Computed values

Task: estimate the r2SCAN+rVV10 result for a C atom (bonded to 2 H and 2 F) of intact adsorbed CH2F2 on clean (100) surface of TiN (coverage 0.86 per nm²).
Answer: bond length d(C-H) 1.09 angstrom, bond length d(C-F) 1.37 angstrom and height h above the top non-H atom of the adsorbate-free slab 2.9 angstrom